Computed values

Compound, Symmetry, Case, Method, Remark, Result, experiment
AlGaSe3, -, "neutral Al on the Ga site (AlGa) in a sheet, calculated in a cell of 30 atoms", hybrid DFT (HSE06), doubtful, ionization potential 7.02 eV, -
Ga7P3As3Sb, Cm, "neutral P on the As site (PAs) (site 2 of 3), pure-element reservoirs, 42-atom supercell", DFT (LDA), doubtful: it includes the strain energy of another functional's geometry, defect formation energy -0.07 eV, -
Cu2Co5, R-3m, "(11-20)-oriented surface, film thickness 4.9 Å", r2SCAN+rVV10, -, density of states within about 0.2 eV of the Fermi level 0.652 states/eV per atom; spin polarisation near the Fermi level -50.87 %; largest spin moment on one atom 2.102 μB, -
V5Cr3, P4/mmm, -, SevenNet-l3i5 (machine-learned potential), -, bulk modulus 232 GPa, -
PtCo, P4/nmm, "(001)-oriented surface, film thickness 21.7 Å", MEAM (force field), -, surface energy 2.23 J/m², -
Si11C, P3m1, "As incorporated on the Si sublattice (AsSi) (site 4 of 11), x_As = 9.09%", DFT (PBEsol), -, density of states within about 0.4 eV of the Fermi level 0.274 states/eV per atom, -
O1-NiO2, P-3m1, "Co incorporated on the Ni sublattice (CoNi), 1 out of 9", DFT (PBEsol), -, net spin moment of the cell 1 μB; largest spin moment on one atom 0.697 μB, -
SnZr2HfS8, P3m1, "Sb incorporated on the S sublattice (SbS) (site 1 of 8), 1 out of 24", PBE0, -, computed gap between filled and empty levels 0.000 eV, -
stannite ZnCu2GeS4, -, "Nb incorporated on the Zn sublattice (NbZn), 1 out of 5", hybrid DFT (HSE06), -, computed widest gap near the Fermi level 1.027 eV; computed gap between filled and empty levels 0.000 eV, "undoped ZnCu2GeS4 (stannite, I-42m): band gap = 2.25 eV (300 K, direct)"
IrPd2AgO6, R3, -, hybrid DFT (HSE06), -, energy of formation -0.21 eV per atom, -
RhCs4O4, C2/m, -, mBEEF, doubtful, mean electron mass 3.48 electron masses, -
Ca2LaAg2Ge2, -, "(11-20) film, about 11 Å thick (on the ordered crystal's own axes), with Cu for the outermost Ag", hybrid DFT (HSE06), -, computed band gap 0.00 eV, -
Pd2Si, P4/nmm, "(100)-oriented surface, film thickness 7.4 Å", DFT (LDA), -, computed band gap 0.00 eV, "bulk Pd2Si (P-62m): band gap = 0 eV (a metal, no gap)"
PbFrCO3F, P-6m2, "(11-20)-oriented surface, film thickness 8.1 Å", DFT (PBEsol), doubtful: the cell isn't fully relaxed, ionization potential 5.53 eV, -
RhHfAs, Pnma, "Ga incorporated on the As sublattice (GaAs), 1 out of 8", DFT (r2SCAN), -, lattice constant a 6.554 Å; lattice constant b 3.911 Å; lattice constant c 7.591 Å; mean distance from the doped site to its 9 nearest neighbours 2.663 Å; change in volume per atom 0.232 %, -
Au4Ta, I4/mmm, "(110)-oriented surface, film thickness 4.1 Å", HSE12s, doubtful, density of states within about 0.2 eV of the Fermi level 0.547 states/eV per atom, -